First-principles data

Within HSE06, Sc3In2Al2N7 [R-3m] is found to have an a of 3.119 Å, a cell length c of 53.59 Å, a volumetric mass density of 5.698 g/cm3 and a ⟨d_NN⟩ of 2.186 Å.
Al2Ga2SbAs3 [Pmm2, orthorhombic] (+1.5% (001) biaxial strain) was studied in HSE06, where its a equals 4.168 Å, its lattice constant b equals 4.169 Å, its cell length c equals 11.42 Å, its volumetric mass density equals 4.519 g/cm3, its ⟨d_NN⟩ equals 2.509 Å and its shortest center-to-vertex distance in the Sb coordination polyhedron equals 2.617 Å.